Calculated properties

When CdRbCl3 in Pnma is calculated with r²SCAN+rVV10, the net magnetic moment is 0.00 μB/atom.
When Ag5RbSe3 in P4/nbm is calculated with r²SCAN+rVV10, the density is 7.15 g/cm³, the energy above competing phases is -2 meV/atom, the cohesive energy is 3.14 eV/atom and the states at Fermi level is 0.06 per eV per atom.
When K2BaPtSe5 in P21/m is calculated with r²SCAN+rVV10, the volume is 28.3 Å³/atom.
We ran DFT-PBEsol on Bi2CdMg2 in P3m1 and found that its formation energy is -0.14 eV/atom.
When CaEu2SnS4 in Cmmm is calculated with hybrid DFT (HSE06), the calculated band gap is 1.28 eV.
When InLu2Li in Fm-3m is calculated with DFT (r2SCAN), the formation energy is -0.29 eV/atom.
When Ra2MgWO6 in Fm-3m is calculated with hybrid DFT (HSE06), the calculated band gap is 4.37 eV.
We ran DFT (r2SCAN) on BeCoB in P-62m (non-spin-polarized) and found that its density is 5.88 g/cm³, its cohesive energy is 5.12 eV/atom and its states at Fermi level is 0.636 per eV per atom.
We ran DFT-PBE on TaBeB in P-62m and found that its formation energy is -0.41 eV/atom.
We ran PBEsol+DMFT at 600 K, paramagnetic on CuRh2O4 in I41/amd (double counting: following, kelvin: 600) and found that its paramagnet's gap by DMFT is 0.0 eV, its mass enhancement by DMFT is 1.0, its electronic heat capacity coefficient γ by DMFT, per formula unit is 20.6 mJ/(mol K²), its paramagnet's largest lasting local moment along one axis by DMFT is 0.0 μB and its largest instantaneous local moment along one axis by DMFT is 1.06 μB.
We ran DFT (r2SCAN) on ZrMnFePd5 in I4mm (remark: the magnetic order is undecided) and found that its largest atomic moment is 4.07 μB, its magnetisation is 0.07 T, its size of the spin polarisation at Fermi level is 21 % and its lead of parallel spins over the best other order is -122 meV per magnetic atom.
When wulfenite (MoPbO4) is calculated with r²SCAN+U, the net magnetic moment is 0.00 μB/atom.
When MnCuKS3 in Cmcm is calculated with DFT (r2SCAN), the calculated band gap is 0.00 eV.
We ran r²SCAN+U on VTiO3 in R3c and found that its weak magnetisation μ0M is 4.7 mT.
We ran DFT (r2SCAN) on VCuSrS3 in Cmcm (remark: the magnetic order is undecided) and found that its largest atomic moment is 1.88 μB, its magnetisation is 0.21 T and its lead of parallel spins over the best other order is 2 meV per magnetic atom.
When SnGa4Te4Se in R3m is calculated with hybrid DFT (HSE06), the calculated band gap is 0.79 eV.